Calculated properties

| formula | space group | method | r2SCAN gap without the coupling [eV] |
|---|---|---|---|
| C4H7CdIN2OS2 | P2_1/c | r2SCAN | 3.71 |
| C11H15N3O3 | P2_1 | r2SCAN | 2.12 |
| Ba2ThPoO6 | R-3 | r2SCAN | 3.40 |
| Mg3Zr2TiN6 | C2/m | r2SCAN | 1.09 |